Calculated properties

tetragonal Cs₂PtBr₄Cl₂ [I4/mmm] by r²SCAN+rVV10 -> nearest-neighbour bond length d(Pt–Cl) 2.34 angstrom, nearest-neighbour bond length d(Pt–Br) 2.49 angstrom, nearest-neighbour bond length d(Cs–Cl) 3.68 angstrom
monoclinic HgTi₂I₆ [C2/m] by r²SCAN+U+rVV10 -> nearest-neighbour bond length d(Ti–I) 2.78 angstrom, nearest-neighbour bond length d(Hg–I) 3.64 angstrom
Ta3SeIBr6 [P3m1] by r²SCAN+rVV10 -> nearest-neighbour bond length d(Ta–Se) 2.53 angstrom, nearest-neighbour bond length d(Ta–Br) 2.55 angstrom, nearest-neighbour bond length d(Ta–I) 2.97 angstrom
monoclinic AgInSn [Cm] by DFT-r2SCAN -> first-neighbor distance r(Ag–Ag) 2.81 angstrom, nearest-neighbour bond length d(Ag–In) 2.82 angstrom, nearest-neighbour bond length d(Ag–Sn) 2.85 angstrom
T′-Sm₂CuO₄ [I4/mmm] by r²SCAN+U -> nearest-neighbour bond length d(Cu–O) 1.96 angstrom, nearest-neighbour bond length d(Sm–O) 2.30 angstrom
hexagonal Ti₆Sb₂S [P-62m] by DFT-r2SCAN -> nearest-neighbour bond length d(Ti–S) 2.44 angstrom, nearest-neighbour bond length d(Ti–Sb) 2.77 angstrom
rhombohedral ordered Rb₀.₅K₀.₅BF₄ [R-3m] by DFT-r2SCAN -> nearest-neighbour bond length d(B–F) 1.40 angstrom, nearest-neighbour bond length d(K–F) 2.67 angstrom, nearest-neighbour bond length d(Rb–F) 3.08 angstrom
NaCuF5 [C2/c] by DFT-r2SCAN -> nearest-neighbour bond length d(Cu–F) 1.75 angstrom, nearest-neighbour bond length d(Na–F) 2.26 angstrom
tetragonal SrAg₃In₄ [P4/mmm] by DFT-r2SCAN -> first-neighbor distance r(Ag–Ag) 2.70 angstrom, nearest-neighbour bond length d(Ag–In) 2.84 angstrom, nearest-neighbour bond length d(Sr–Ag) 3.53 angstrom
SrInI3 [Cmcm] by r²SCAN+rVV10 -> nearest-neighbour bond length d(Sr–I) 3.23 angstrom, nearest-neighbour bond length d(In–I) 3.39 angstrom
monoclinic BiCm₃O₃ [C2/m] by DFT-r2SCAN -> shortest Cm–O bond length 2.28 angstrom, nearest-neighbour Bi–Cm separation 3.29 angstrom
MnFeGa12 [Pm] by DFT-r2SCAN -> nearest-neighbour bond length d(Fe–Ga) 2.43 angstrom, nearest-neighbour bond length d(Mn–Ga) 2.45 angstrom